Formula  Space group  Method  Remark  Magnetic moment [μB/atom]
AcIr3Al2  P6/mmm  DFT-r2SCAN  -  0.00
triclinic (H₃O)LiSO₄  P1  DFT-r2SCAN  -  0.00
rhombohedral thallium calcium fluoride (Tl₄CaF₆)  R3̄  DFT-r2SCAN  -  0.00
trigonal calcium magnesium phosphide (CaMg₂P₂)  P3̄m1  DFT-HSE06  -  0.00
trigonal potassium ytterbium gold antimonide (KYbAu₂Sb₂)  P3̄m1  r2SCAN+rVV10  the magnetic order is undecided  0.07
tetragonal strontium zirconium vanadium oxide (SrZrV₂O₈)  I4̄  DFT-r2SCAN  -  0.00
monoclinic RbAsS₂  Cc  rev-vdW-DF2  -  0.00
monoclinic SbAsO₄  P2₁/m  rev-vdW-DF2  -  0.00
orthorhombic strontium actinium tin oxide (SrAcSn₂O₆)  Imm2  DFT-PBE  -  0.00
rhombohedral barium palladium phosphide (Ba₄Pd₄P₃)  R3  DFT-r2SCAN  -  0.00
tetragonal sodium iridium silicide (NaIr₂Si₂)  I4/mmm  DFT-PBEsol  -  0.00
rhombohedral Li₃SnSb₃Te₇  R3  DFT-r2SCAN  -  0.00
monoclinic Ge₂HBr·2H₂O  Cm  r2SCAN+rVV10  -  0.00
monoclinic Rb₃BP₂  C2/c  r2SCAN+rVV10  -  0.00
NiP2  Pnma  DFT-r2SCAN  -  0.00
monoclinic Ba₂SrBr₄Cl₂  Pm  DFT-r2SCAN  -  0.00
monoclinic CdPSeS₂  C2/m  rev-vdW-DF2  -  0.00
orthorhombic vanadium silicide (VSi)  Cmcm  DFT-r2SCAN  -  0.00
tetragonal BaNiGeN  P4/nmm  DFT-r2SCAN  -  0.00
hexagonal SiAs  P6₃/mmc  r2SCAN+rVV10  -  0.00
tetragonal Na₂ZnSiSe₄  I4̄  r2SCAN+rVV10  -  0.00
tetragonal potassium silver aluminum chloride (KAgAl₂Cl₈)  I4̄  r2SCAN+rVV10  -  0.00
AlTi4N3  P-6m2  DFT-r2SCAN  -  0.00
NaHSe  Pmn21  DFT-r2SCAN  -  0.00